DFT results

hexagonal Ca3Ir(CN)3 (P63/m, no. 176); r2SCAN; highest phonon frequency: 1817 cm-1; mean phonon frequency: 442 cm-1; Debye temperature of the mean phonon frequency: 848 K; widest phonon gap: 1092 cm-1; zero point energy: 82.2 meV/atom; isochoric specific heat at 298 K: 0.471 J/(g K)
TaRuP (Pnma); r2SCAN (remark: may be too low, without LO-TO splitting); highest phonon frequency: 425 cm-1
rhombohedral Sc2CO (R-3m, no. 166); r2SCAN (remark: may be too low, without LO-TO splitting); highest phonon frequency: 714 cm-1
MgNiF5 (P21/c); r2SCAN+U; highest phonon frequency: 717 cm-1; mean phonon frequency: 318 cm-1; Debye temperature of the mean phonon frequency: 611 K; widest phonon gap: 31 cm-1; zero point energy: 59.2 meV/atom; isochoric specific heat at 298 K: 0.790 J/(g K)
orthorhombic LaPdIn2 (Cmcm, no. 63); r2SCAN; highest phonon frequency: 164 cm-1; mean phonon frequency: 102 cm-1; Debye temperature of the mean phonon frequency: 195 K; widest phonon gap: 0 cm-1; zero point energy: 18.9 meV/atom; isochoric specific heat at 298 K: 0.205 J/(g K)
monoclinic LaAsO3 (P21/m, no. 11); r2SCAN; highest phonon frequency: 763 cm-1; highest longitudinal phonon frequency at gamma: 761 cm-1; mean phonon frequency: 315 cm-1; Debye temperature of the mean phonon frequency: 604 K; widest phonon gap: 59 cm-1; zero point energy: 58.6 meV/atom
cubic Fe2NiSi (F-43m, no. 216); r2SCAN; highest phonon frequency: 348 cm-1; mean phonon frequency: 242 cm-1; Debye temperature of the mean phonon frequency: 464 K; widest phonon gap: 0 cm-1; zero point energy: 44.9 meV/atom; isochoric specific heat at 298 K: 0.446 J/(g K)
beta-hafnium nitride bromide (R-3m, no. 166); r2SCAN+rVV10; highest phonon frequency: 722 cm-1; highest longitudinal phonon frequency at gamma: 665 cm-1; mean phonon frequency: 285 cm-1; Debye temperature of the mean phonon frequency: 548 K; widest phonon gap: 206 cm-1; zero point energy: 53.1 meV/atom
orthorhombic CuSnSbS4 (Imma, no. 74); r2SCAN (remark: may be too low, without LO-TO splitting); highest phonon frequency: 342 cm-1
Ca2Ru2O7 (Ima2); r2SCAN; highest phonon frequency: 833 cm-1; highest longitudinal phonon frequency at gamma: 821 cm-1; mean phonon frequency: 347 cm-1; Debye temperature of the mean phonon frequency: 665 K; widest phonon gap: 28 cm-1; zero point energy: 64.5 meV/atom
trigonal Ti10Ga6N (P-31m, no. 162); r2SCAN; highest phonon frequency: 480 cm-1; mean phonon frequency: 216 cm-1; Debye temperature of the mean phonon frequency: 415 K; widest phonon gap: 109 cm-1; zero point energy: 40.2 meV/atom; isochoric specific heat at 298 K: 0.421 J/(g K)
monoclinic SrGe(PO4)2 (C2/c, no. 15); r2SCAN; highest phonon frequency: 1231 cm-1; highest longitudinal phonon frequency at gamma: 1231 cm-1; mean phonon frequency: 499 cm-1; Debye temperature of the mean phonon frequency: 958 K; widest phonon gap: 223 cm-1; zero point energy: 92.8 meV/atom
NiB (Pnma); r2SCAN; highest phonon frequency: 792 cm-1; mean phonon frequency: 381 cm-1; Debye temperature of the mean phonon frequency: 732 K; widest phonon gap: 131 cm-1; zero point energy: 70.9 meV/atom; isochoric specific heat at 298 K: 0.533 J/(g K)
tetragonal Cu7Ag (I4/mmm, no. 139); r2SCAN; highest phonon frequency: 249 cm-1; mean phonon frequency: 159 cm-1; Debye temperature of the mean phonon frequency: 306 K; widest phonon gap: 0 cm-1; zero point energy: 29.6 meV/atom; isochoric specific heat at 298 K: 0.342 J/(g K)
Be2(AsO4)(OH)·2H2O (P21/c); r2SCAN+rVV10; highest phonon frequency: 3763 cm-1; highest longitudinal phonon frequency at gamma: 3763 cm-1; mean phonon frequency: 894 cm-1; Debye temperature of the mean phonon frequency: 1716 K; widest phonon gap: 1413 cm-1; zero point energy: 166.3 meV/atom
Rb2Cd2(SO4)3 (P213); r2SCAN; highest phonon frequency: 1213 cm-1; highest longitudinal phonon frequency at gamma: 1213 cm-1; mean phonon frequency: 435 cm-1; Debye temperature of the mean phonon frequency: 834 K; widest phonon gap: 369 cm-1; zero point energy: 80.9 meV/atom
CaYAgTe3 (Pnma); r2SCAN+rVV10; highest phonon frequency: 202 cm-1; highest longitudinal phonon frequency at gamma: 202 cm-1; mean phonon frequency: 109 cm-1; Debye temperature of the mean phonon frequency: 209 K; widest phonon gap: 0 cm-1; zero point energy: 20.3 meV/atom
trigonal MgHgSe2 (P3m1, no. 156); r2SCAN+rVV10; highest phonon frequency: 308 cm-1; highest longitudinal phonon frequency at gamma: 308 cm-1; mean phonon frequency: 145 cm-1; Debye temperature of the mean phonon frequency: 278 K; widest phonon gap: 81 cm-1; zero point energy: 26.9 meV/atom
tetragonal Ga2GeS (I-42d, no. 122); r2SCAN; highest phonon frequency: 313 cm-1; highest longitudinal phonon frequency at gamma: 313 cm-1; mean phonon frequency: 189 cm-1; Debye temperature of the mean phonon frequency: 362 K; widest phonon gap: 0 cm-1; zero point energy: 35.1 meV/atom
Ba2Co(PO4)2 (P21/c); r2SCAN+U (remark: has imaginary modes); highest phonon frequency: 1164 cm-1
monoclinic Nd2MgSnO6 (P21/c, no. 14); r2SCAN; highest phonon frequency: 660 cm-1; highest longitudinal phonon frequency at gamma: 655 cm-1; mean phonon frequency: 331 cm-1; Debye temperature of the mean phonon frequency: 635 K; widest phonon gap: 11 cm-1; zero point energy: 61.6 meV/atom
MgSeO3 (Pnma); r2SCAN; highest phonon frequency: 823 cm-1; highest longitudinal phonon frequency at gamma: 823 cm-1; mean phonon frequency: 375 cm-1; Debye temperature of the mean phonon frequency: 720 K; widest phonon gap: 103 cm-1; zero point energy: 69.8 meV/atom
monoclinic C4H8Cl2CoO2 (C2/c, no. 15); r2SCAN+rVV10; highest phonon frequency: 3129 cm-1; mean phonon frequency: 1104 cm-1; Debye temperature of the mean phonon frequency: 2118 K; widest phonon gap: 1514 cm-1; zero point energy: 205.3 meV/atom; isochoric specific heat at 298 K: 0.800 J/(g K)
cubic Cu4Al (P213, no. 198); r2SCAN; highest phonon frequency: 375 cm-1; mean phonon frequency: 187 cm-1; Debye temperature of the mean phonon frequency: 358 K; widest phonon gap: 73 cm-1; zero point energy: 34.7 meV/atom; isochoric specific heat at 298 K: 0.410 J/(g K)
monoclinic barium dititanate (BaTi2O5) (C2, no. 5); r2SCAN; highest phonon frequency: 892 cm-1; highest longitudinal phonon frequency at gamma: 888 cm-1; mean phonon frequency: 354 cm-1; Debye temperature of the mean phonon frequency: 678 K; widest phonon gap: 0 cm-1; zero point energy: 65.8 meV/atom
tetragonal TmPd2Si2 (I4/mmm, no. 139); r2SCAN; highest phonon frequency: 479 cm-1; mean phonon frequency: 193 cm-1; Debye temperature of the mean phonon frequency: 370 K; widest phonon gap: 124 cm-1; zero point energy: 35.9 meV/atom; isochoric specific heat at 298 K: 0.260 J/(g K)
monoclinic vanadium(III) oxide; r2SCAN+U; highest phonon frequency: 696 cm-1; highest longitudinal phonon frequency at gamma: 696 cm-1; mean phonon frequency: 389 cm-1; Debye temperature of the mean phonon frequency: 746 K; widest phonon gap: 0 cm-1; zero point energy: 72.3 meV/atom [expt.: V2O3 (phase not stated): Debye temperature = 643 K (150 to 273 K, from elastic constants)]
CrSnSe3 (P21/m); r2SCAN+rVV10 (remark: may be too low, without LO-TO splitting); highest phonon frequency: 265 cm-1
MgZn2CrN4 (Pmn21); r2SCAN; highest phonon frequency: 871 cm-1; highest longitudinal phonon frequency at gamma: 870 cm-1; mean phonon frequency: 403 cm-1; Debye temperature of the mean phonon frequency: 773 K; widest phonon gap: 137 cm-1; zero point energy: 74.9 meV/atom
trigonal K2PtC2 (P-3m1, no. 164); r2SCAN; highest phonon frequency: 1852 cm-1; mean phonon frequency: 322 cm-1; Debye temperature of the mean phonon frequency: 619 K; widest phonon gap: 1144 cm-1; zero point energy: 60.0 meV/atom; isochoric specific heat at 298 K: 0.346 J/(g K)
orthorhombic La2OS2 (Cmc21, no. 36); r2SCAN; highest phonon frequency: 460 cm-1; highest longitudinal phonon frequency at gamma: 450 cm-1; mean phonon frequency: 197 cm-1; Debye temperature of the mean phonon frequency: 378 K; widest phonon gap: 0 cm-1; zero point energy: 36.6 meV/atom
orthorhombic CdZnS2 (Pmc21, no. 26); r2SCAN; highest phonon frequency: 333 cm-1; highest longitudinal phonon frequency at gamma: 333 cm-1; mean phonon frequency: 192 cm-1; Debye temperature of the mean phonon frequency: 367 K; widest phonon gap: 68 cm-1; zero point energy: 35.6 meV/atom